When a two-atom system of uncharged S and Rb in free space (lowest-energy electronic state found) is calculated with scalar-relativistic r2SCAN, the relative energy E$_{rel}$ of the second-lowest vs. the lowest electronic configuration found at 0.25 Å is 0.24 eV, the relative energy E$_{rel}$ of the second-lowest vs. the lowest electronic configuration found at 0.3 Å is 0.96 eV, the relative energy E$_{rel}$ of the second-lowest vs. the lowest electronic configuration found at 0.35 Å is 0.48 eV, the relative energy E$_{rel}$ of the second-lowest vs. the lowest electronic configuration found at 0.5 Å is 0.23 eV, the relative energy E$_{rel}$ of the second-lowest vs. the lowest electronic configuration found at 0.7 Å is 0.41 eV and the relative energy E$_{rel}$ of the second-lowest vs. the lowest electronic configuration found at 0.8 Å is 0.32 eV.
We ran scalar-relativistic r2SCAN on a two-atom system of uncharged Na and Nb in free space (lowest-energy electronic state found) and found that its relative energy E$_{rel}$ of the second-lowest vs. the lowest electronic configuration found at 0.7 Å is 0.90 eV, its relative energy E$_{rel}$ of the second-lowest vs. the lowest electronic configuration found at 1.1 Å is 0.12 eV, its relative energy E$_{rel}$ of the second-lowest vs. the lowest electronic configuration found at 1.6 Å is 0.94 eV, its relative energy E$_{rel}$ of the second-lowest vs. the lowest electronic configuration found at 1.8 Å is 0.16 eV, its relative energy E$_{rel}$ of the second-lowest vs. the lowest electronic configuration found at 2 Å is 0.22 eV and its relative energy E$_{rel}$ of the second-lowest vs. the lowest electronic configuration found at 2.2 Å is 0.16 eV.
We ran scalar-relativistic r2SCAN on an isolated pair of neutral Fe and Kr atoms (lowest electronic state found) and found that its relative energy E$_{rel}$ of the second-lowest vs. the lowest electronic configuration found at 2 Å is 0.16 eV, its relative energy E$_{rel}$ of the second-lowest vs. the lowest electronic configuration found at 2.2 Å is 0.14 eV, its relative energy E$_{rel}$ of the second-lowest vs. the lowest electronic configuration found at 2.4 Å is 0.13 eV, its relative energy E$_{rel}$ of the second-lowest vs. the lowest electronic configuration found at 2.6 Å is 0.13 eV, its relative energy E$_{rel}$ of the second-lowest vs. the lowest electronic configuration found at 2.8 Å is 0.13 eV and its relative energy E$_{rel}$ of the second-lowest vs. the lowest electronic configuration found at 3 Å is 0.13 eV.
When a two-atom system of uncharged Rb and Sr in free space (lowest-energy electronic state found) is calculated with scalar-relativistic r2SCAN, the relative energy E$_{rel}$ of the second-lowest vs. the lowest electronic configuration found at 0.3 Å is 0.29 eV, the relative energy E$_{rel}$ of the second-lowest vs. the lowest electronic configuration found at 0.45 Å is 0.55 eV, the relative energy E$_{rel}$ of the second-lowest vs. the lowest electronic configuration found at 0.5 Å is 0.13 eV, the relative energy E$_{rel}$ of the second-lowest vs. the lowest electronic configuration found at 0.6 Å is 0.85 eV, the relative energy E$_{rel}$ of the second-lowest vs. the lowest electronic configuration found at 0.8 Å is 0.93 eV and the relative energy E$_{rel}$ of the second-lowest vs. the lowest electronic configuration found at 0.9 Å is 0.83 eV.
We ran scalar-relativistic r2SCAN on a two-atom system of uncharged Sr and Ag in free space (lowest-energy electronic state found) and found that its relative energy E$_{rel}$ of the second-lowest vs. the lowest electronic configuration found at 1.4 Å is 0.28 eV, its relative energy E$_{rel}$ of the second-lowest vs. the lowest electronic configuration found at 1.5 Å is 0.11 eV, its relative energy E$_{rel}$ of the second-lowest vs. the lowest electronic configuration found at 1.6 Å is 0.05 eV, its relative energy E$_{rel}$ of the second-lowest vs. the lowest electronic configuration found at 1.8 Å is 0.34 eV, its relative energy E$_{rel}$ of the second-lowest vs. the lowest electronic configuration found at 2 Å is 0.61 eV and its relative energy E$_{rel}$ of the second-lowest vs. the lowest electronic configuration found at 2.2 Å is 0.85 eV.
When a two-atom system of uncharged Cs and Os in free space (lowest-energy electronic state found) is calculated with scalar-relativistic r2SCAN, the relative energy E$_{rel}$ of the second-lowest vs. the lowest electronic configuration found at 2.4 Å is 0.21 eV and the relative energy E$_{rel}$ of the second-lowest vs. the lowest electronic configuration found at 2.6 Å is 0.22 eV.
We ran scalar-relativistic r2SCAN on a two-atom system of uncharged Rh and Cd in free space (lowest-energy electronic state found) and found that its relative energy E$_{rel}$ of the second-lowest vs. the lowest electronic configuration found at 2.4 Å is 0.21 eV.